Simulation summary

formula; symmetry; system; theory; energy above the competing phase assemblage at the GGA-PBEsol level [meV per atom]
monoclinic CaTi2Ta4N10; Cm; compare: mixture; PBEsol against the same mixture relaxed again; 49
W2MoAu2Si5; Pmmn; compare: mixture; PBEsol against the same mixture relaxed again; 41
cubic Ca3MgSe4; Pm-3m; compare: mixture; PBEsol against the same mixture relaxed again; 37
Y3Ni8Ge8; I4/mmm; compare: mixture; PBEsol against the same mixture relaxed again; 49
Hf15Ti47TaSi; Pm; compare: mixture; PBEsol against the same mixture relaxed again; 51
trigonal NaTi5O4; P-3m1; compare: mixture; PBEsol against the same mixture relaxed again; 59
monoclinic Ba3In2N4; C2/c; compare: mixture; PBEsol against the same mixture relaxed again; 258
tetragonal Ir2PtGe7; I4/mmm; compare: mixture; PBEsol against the same mixture relaxed again; 0.0